Simulation summary

| Compound | Space group | System | Theory | Remark | Average electron effective mass [m0] |
|---|---|---|---|---|---|
| double perovskite Ba2ScNbO6 | - | - | GGA-PBEsol | doubtful | 0.61 |
| hexagonal Cu1 La3 Se7 Sn1 | P63 | - | GGA-PBEsol | - | 0.64 |
| monoclinic Cl1 N3 Pb1 | P21/m | - | MS1 | doubtful | 0.76 |
| tetragonal Ge1 Ra2 Si1 Sr2 | P-4m2 | - | HSE12s | - | 0.16 |
| B6NP4As | P3m1 | - | r²SCAN | - | 0.29 |
| hexagonal K1 Sb1 Sn1 | P63mc | - | r²SCAN | - | 0.10 |
| NaCa2GaO4 | I-42m | - | r²SCAN | - | 0.40 |
| trigonal Ga3 Ge2 O14 Sr3 Ta1 | P321 | +1% (0001) biaxial strain | r²SCAN | - | 0.44 |
| monoclinic C6 Cl2 N2 S4 | P21/c | pressurized to 6 GPa | r²SCAN+D3(BJ) | - | 0.86 |
| monoclinic C18H10Cl2Bi2 | P21/c | - | LDA | - | 1.77 |
| monoclinic monofluorosilane (SiH3F) | P21/c | applied [001]–[010] shear of +0.75% | r²SCAN+D4 | - | 0.90 |
| triclinic Ag4 Ge1 S6 Si1 | P1 | -2% uniaxial strain parallel to [100] | GGA-PBEsol | - | 0.16 |
| hexagonal lithium aluminium oxide (LiAlO2) | P63/mmc | - | MS-B86bl | - | 0.47 |
| trigonal Cd1 Pb5 Se1 Te5 | P3m1 | -2.4% (0001) biaxial strain, out-of-plane dimension fixed | GLLB-SC | - | 0.21 |
| N | P-1 | at 3 GPa | vdW-DF-cx | - | 1.14 |
| IrN2 | P21/c | -2.25% biaxial strain in the (100) plane, other dimensions held | TM | - | 1.61 |
| monoclinic Bi1 Lu1 O6 Sr2 | C2/m | - | WC | doubtful | 0.47 |
| monoclinic C5 Fe1 S5 | C2/c | pressurized to 4 GPa | HSE | - | 3.64 |
| Cd2Sn2S3Te | Cm | on the lattice of Pb2Sn2S3Te | GGA-PBEsol | - | 0.25 |
| hexagonal Na1 Se2 Yb1 | P63/mmc | - | GGA-PBEsol | - | 0.48 |
| tetragonal Cu2 Hg1 S4 Si1 | I-42m | - | OFR2 | - | 0.14 |
| hexagonal B1 Mg2 N3 Zn1 | P63/mmc | -2.25% (0001) biaxial strain, out-of-plane dimension fixed | LDA | - | 0.25 |
| LiGaSe2 | Ibam | - | mTASK | - | 0.45 |
| monoclinic Al4 Ba1 O8 Pb1 | Pm | - | GGA-PBEsol | - | 0.53 |
| triclinic Cu4 P3 S4 | P-1 | - | r²SCAN | - | 0.57 |
| O1-nickel(IV) oxide | P-3m1 | +1.6% uniaxial strain parallel to [1-100] | r²SCAN+D3(BJ) | doubtful | 0.84 |
| triclinic O1 S1 Y1 | P1 | - | LDA | - | 0.89 |
| monoclinic Au1 F6 Ga1 Na2 | C2/m | +0.5% (100) biaxial strain | HSE | - | 0.80 |
| tetragonal Al1 Cr1 Lu2 O6 | P4/mmm | - | r²SCAN+rVV10 | not the ground state | 0.48 |
| MgBeZn4S6 | Cm | -1% uniaxial strain along [100] | HSE | - | 0.24 |
| triclinic C20H24N4O10 | P-1 | pressurized to 1.5 GPa | rVV10 | doubtful: the cell isn't fully relaxed | 4.27 |
| trirutile magnesium ditantalate | - | - | r²SCAN | - | 1.55 |